First-principles data

With r²SCAN, we obtain for the Mn$_{4}$OsIr$_{2}$Ga (112) surface (space group Pmm2, no. 25) a surface energy of 2.06 J/m².